{"formula": "Ga3Al2BAs6", "sg": "P3m1", "xc": "GFN1-xTB (tight binding)", "wavenumber of the lowest-lying optical phonon at the Brillouin zone centre (negative if imaginary) [cm-1]": 32.17}
{"formula": "Rb2VMnF6", "sg": "Fm-3m", "xc": "hybrid DFT (HSE06)", "wavenumber of the lowest-lying optical phonon at the Brillouin zone centre (negative if imaginary) [cm-1]": 91.82}
{"formula": "GaI", "sg": "C2/m", "xc": "r2SCAN+D3(BJ)", "wavenumber of the lowest-lying optical phonon at the Brillouin zone centre (negative if imaginary) [cm-1]": 14.95}
{"formula": "CsPSSe2", "sg": "Immm", "case": "-0.8% uniaxial strain along [100]", "xc": "PET-OMAD-S (machine-learned potential)", "wavenumber of the lowest-lying optical phonon at the Brillouin zone centre (negative if imaginary) [cm-1]": 14.48}
{"formula": "ZnS", "sg": "R3m", "case": "+4.5% isotropic strain within the (0001) plane", "xc": "PET-OMAD-S (machine-learned potential)", "wavenumber of the lowest-lying optical phonon at the Brillouin zone centre (negative if imaginary) [cm-1]": 56.58}
{"formula": "ilmenite CdSnO3", "case": "+1.5% [11-20] uniaxial strain, lateral dimensions fixed", "xc": "DFT (PBEsol)", "wavenumber of the lowest-lying optical phonon at the Brillouin zone centre (negative if imaginary) [cm-1]": 99.54}
{"formula": "ScZr2Zn6", "sg": "P6/mmm", "xc": "PET-OMat-S (machine-learned potential)", "wavenumber of the lowest-lying optical phonon at the Brillouin zone centre (negative if imaginary) [cm-1]": 98.30}
{"formula": "TiCo2Ga", "sg": "Fm-3m", "case": "+4.5% biaxial strain in the (001) plane", "xc": "DFT (PBEsol)", "wavenumber of the lowest-lying optical phonon at the Brillouin zone centre (negative if imaginary) [cm-1]": 184.1}
{"formula": "ReMoS4", "sg": "Amm2", "xc": "HSE06+D3(BJ)", "wavenumber of the lowest-lying optical phonon at the Brillouin zone centre (negative if imaginary) [cm-1]": 137.5}
{"formula": "NaLaTe2", "sg": "R3m", "xc": "DFT (PBEsol)", "wavenumber of the lowest-lying optical phonon at the Brillouin zone centre (negative if imaginary) [cm-1]": 82.58, "average lattice thermal conductivity at 300 K [W m-1 K-1]": 1.625, "in-plane (⊥ c) lattice thermal conductivity at 300 K [W m-1 K-1]": 2.028, "c-axis phonon thermal conductivity κ_ph at T = 300 K [W m-1 K-1]": 0.819, "average lattice thermal conductivity of the isotopically pure crystal at 300 K [W m-1 K-1]": 1.634}
{"formula": "MgAl2HfO6", "sg": "R3", "xc": "hybrid DFT (HSE06)", "wavenumber of the lowest-lying optical phonon at the Brillouin zone centre (negative if imaginary) [cm-1]": 202.2}
{"formula": "LuCoIrGe2", "sg": "I-4m2", "xc": "DFT (PBEsol)", "wavenumber of the lowest-lying optical phonon at the Brillouin zone centre (negative if imaginary) [cm-1]": 92.38}